First-principles data

| Crystal | Space group | Case | Theory | Result |
|---|---|---|---|---|
| C₂H₁₀N₂O₅ | P2₁2₁2, no. 18 | at 4 GPa | rVV10 | calculated bandgap 3.2 eV |
| NbCu₂CoAl₂ | Pmma, no. 51 | under uniaxial strain of +1% in the [010] direction | r2SCAN | D(E) averaged from about 0.4 eV below to about 0.4 eV above EF 0.543 states/eV per atom; strain energy per atom 0.499 meV per atom; axial stress under uniaxial loading (tensile positive) 0.791 GPa |
| LaOs₂Zn₂C | P4/mmm, no. 123 | - | HSE06 | calculated bandgap 0.0 eV |
| LuInAl₂O₆ | P4/mmm, no. 123 | with the lattice vectors of LuBiAl₂O₆ | r2SCAN | average nearest-neighbor distance 2.006 Å; average nearest-neighbor distance at the 12-coordinate In site 2.627 Å |
| CrPt₃ | I4/mmm, no. 139 | ↑↓↑↓ spin order | TM | calculated bandgap 0.0 eV |
| InYZn | P-62m, no. 189 | - | r2SCAN | lattice parameter a 7.241 Å; lattice constant c 4.397 Å; mass per unit volume 6.715 g/cm³; average nearest-neighbor distance 2.851 Å |
| VCrIr₆ | P4/mmm, no. 123 | - | LDA | mean atomic volume 13 Å³/atom |
| ordered ZrS₀.₂Se₁.₈ | P3m1, no. 156 | - | HSE06+D3 | mean atomic volume 26 Å³/atom |
| Mg₃S₂Se | P-4m2, no. 115 | - | PBEsol0 | calculated minimum direct band gap 4.492 eV |
| PbMgS₂ | I-42d, no. 122 | - | PET-MAD-S 1.6 (machine-learned potential) | frequency of the lowest Γ-point optical mode (negative values denote imaginary frequencies) 46.17 cm⁻¹ |
| CuFeBr₂I₂ | P1, no. 1 | -1% (010) biaxial strain | PBEsol | directionally averaged hole effective mass (harmonic mean) 1.221 m_0; largest local spin magnetic moment μ_spin 3.464 μB; strain energy per atom 0.446 meV per atom; average in-plane stress (σxx + σyy)/2 (tensile > 0) -0.225 GPa |
| TiMo₃S₆Te₂ | P3m1, no. 156 | - | HSE06+D3(BJ) | D(E) averaged from about 0.4 eV below to about 0.4 eV above EF 0.131 states/eV per atom |
| TaCo₂Al₅ | I4/mmm, no. 139 | at 1.5 GPa | HSE06 | calculated bandgap 0.0 eV |
| NiTa₂Cl₁₂ | P-1, no. 2 | under uniaxial strain of -3.6% in the [100] direction | HSE06 | calculated bandgap 3.6 eV |
| ScFeC2 | Amm2 | on the lattice of ErFeC2 | SevenNet-0 (machine-learned potential) | Voigt–Reuss–Hill shear modulus 40.83 GPa; modulus of elasticity (Hill average) 108.8 GPa; Poisson's ratio (Hill) 0.332; vL (polycrystal) 6.125 km/s; polycrystalline transverse sound velocity 3.072 km/s; elastic-constant Debye temperature TD 448.4 K |
| NaLuTe2 | P-6m2 | - | r2SCAN | formation energy from the elements -1.2 eV atom⁻¹ |